Simulation summary

rev-vdW-DF2 run on hexagonal WSi2 (P63/mmc, No. 194) finished: energy of formation = 0.06 eV/atom; vs experiment: WSi2 (I4/mmm): formation enthalpy = -0.317 eV/atom
r²SCAN run on PtSi2 (Pa-3) finished: energy of formation = -0.26 eV/atom
r²SCAN run on cubic Hf4Pd5Sn4 (P-43m, No. 215) finished: energy of formation = -0.70 eV/atom
r²SCAN run on Na4C4As (P-3m1) finished: energy of formation = -0.16 eV/atom
r²SCAN run on Ru2Ir2BeSi2 (Pnma) finished: energy of formation = -0.60 eV/atom
r2SCAN+rVV10 run on orthorhombic Ac3S4 (Pnma, No. 62) finished: energy of formation = -2.47 eV/atom
r²SCAN run on tetragonal Al4SiO8 (P-4m2, No. 115) finished: energy of formation = -3.19 eV/atom
r²SCAN run on rhombohedral MgSb2Se4 (R-3m, No. 166) finished: energy of formation = -0.59 eV/atom
r²SCAN run on ε-Cu3Sn (Pmmn, No. 59) finished: energy of formation = 0.03 eV/atom; vs experiment: formation enthalpy = -32.8 kJ/mol (orthorhombic Cu3Ti type)
vdW-DF-cx run on triclinic ReSeS (P-1, No. 2) finished: energy of formation = -0.50 eV/atom
r2SCAN+U run on orthorhombic CuMg2O3 (Immm, No. 71) finished: energy of formation = -2.24 eV/atom
r²SCAN run on CsCl-type RuSi (Pm-3m) finished: energy of formation = -0.65 eV/atom; vs experiment: RuSi (phase not stated): formation enthalpy = -67 kJ/mol, or -0.347 eV/atom (298 K)
r²SCAN run on tetragonal CaIn4Pb4 (I4/mmm, No. 139) finished: energy of formation = -0.12 eV/atom
r²SCAN run on orthorhombic Zr2Te (Pnma, No. 62) finished: energy of formation = -0.74 eV/atom
r²SCAN run on tetragonal MgNbN2 (I41/amd, No. 141) finished: energy of formation = -1.26 eV/atom
HSE06 run on orthorhombic Ga4SnO7 (Pmn21, No. 31) finished: energy of formation = -1.77 eV/atom
PBEsol run on tetragonal DyCuZnGa2 (I4mm, No. 107) finished: energy of formation = -0.45 eV/atom
vdW-DF3-opt2 run on tetragonal Na4Li2GeSbS2 (I4/mmm, No. 139) finished: energy of formation = -0.78 eV/atom
r²SCAN run on rhombohedral Li2MgB4H (R-3m, No. 166) finished: energy of formation = -0.17 eV/atom
HSE06 run on tetragonal Bi2ZrO4S (P4/mmm, No. 123) finished: energy of formation = -1.85 eV/atom
r²SCAN run on double perovskite Sr2TiMoO6 (Fm-3m, No. 225) finished: energy of formation = -3.04 eV/atom
HSE06+D3 run on hexagonal Ga3W2Se7 (P-6, No. 174) finished: energy of formation = -0.63 eV/atom
r²SCAN run on CaMnSn (P4/nmm) finished: energy of formation = -0.54 eV/atom
r2SCAN+U run on tetragonal FeF5 (I4/m, No. 87) finished: energy of formation = -1.67 eV/atom